We ran DFT (r2SCAN) on an In atom (bonded to 5 O; to 6 O without the defect; 3.76 Å from the defect) at an O vacancy holding one H (charge -1; as H on metal; the missing O was bonded to 3 In and 1 Ga; nearest metals In at 2.1 Å, In at 2.3 Å, Ga at 2.4 Å, In at 2.6 Å and Ga at 3.7 Å) in amorphous InGaZnO₄ (a-InGaZnO₄) (remark: such values missed their lab check, which had only other elements; a learned potential made the glass; metals trap two of the electrons, and in HSE06 such forms are almost never as stable as charge +1) and found that its ¹¹⁵In nuclear quadrupole coupling constant (C_Q) is 137 MHz and its EFG tensor asymmetry is 0.23.
When an In atom (bonded to 5 O; 2.56 Å from the defect) at an O vacancy (charge +2; the missing O was bonded to 4 In; nearest metals In at 2.1 Å, In at 2.3 Å, In at 2.3 Å, In at 2.6 Å and Zn at 3.0 Å) in amorphous In-Zn oxide (In:Zn = 1:1) is calculated with DFT (r2SCAN) (remark: such values missed their lab check, which had only other elements; a learned potential made the glass), the ¹¹⁵In nuclear quadrupole coupling constant (C_Q) is 295 MHz and the EFG tensor asymmetry is 0.72.
When an In atom (bonded to 5 O at 2.05 to 2.22 Å) in amorphous In2O3 (defect-free, quenched sample 2) is calculated with HSE06 on r2SCAN geometries (remark: such values missed their lab check, which had only other elements; a learned potential made the glass), the ¹¹⁵In nuclear quadrupole coupling constant (C_Q) is 360 MHz.
When an In atom (bonded to 5 O and 1 H; to 6 O without the defect; 2.07 Å from the defect) at an O vacancy holding one H (charge +1; as H on metal; the missing O was bonded to 2 In and 1 Ga; nearest metals In at 2.1 Å, In at 2.1 Å, Ga at 2.8 Å, Zn at 3.7 Å and Ga at 3.9 Å) in amorphous 2:1:1 indium-gallium-zinc oxide is calculated with DFT (r2SCAN) (remark: such values missed their lab check, which had only other elements; a learned potential made the glass; includes a lasting rearrangement of the glass), the ¹¹⁵In nuclear quadrupole coupling constant (C_Q) is 170 MHz and the EFG tensor asymmetry is 0.56.
We ran HSE06 on r2SCAN geometries on an In atom (bonded to 6 O at 2.15 to 2.32 Å) in amorphous 3:1:1 indium-gallium-zinc oxide (defect-free, quenched sample 3) (remark: such values missed their lab check, which had only other elements; a learned potential made the glass) and found that its ¹¹⁵In nuclear quadrupole coupling constant (C_Q) is -149 MHz.
We ran LAK on r2SCAN geometries on an In atom (bonded to 6 O; to 5 O without the defect; 2.13 Å from the defect) at an O vacancy (charge +2; the missing O was bonded to 2 In and 1 Zn; nearest metals In at 2.1 Å, Zn at 2.2 Å, In at 2.6 Å, In at 3.3 Å and In at 3.4 Å) in amorphous 10:1:1 indium-gallium-zinc oxide (remark: such values missed their lab check, which had only other elements; a learned potential made the glass) and found that its ¹¹⁵In nuclear quadrupole coupling constant (C_Q) is -211 MHz.
We ran DFT (r2SCAN) on an In atom (bonded to 5 O; 3.91 Å from the defect) at an O vacancy holding one H (charge +1; as H on metal; the missing O was bonded to 2 In and 2 Zn; nearest metals Zn at 1.9 Å, In at 2.0 Å, In at 2.2 Å, Zn at 2.4 Å and Zn at 3.0 Å) in amorphous 5:1:6 indium-gallium-zinc oxide (remark: such values missed their lab check, which had only other elements; a learned potential made the glass) and found that its ¹¹⁵In nuclear quadrupole coupling constant (C_Q) is -317 MHz and its EFG tensor asymmetry is 0.58.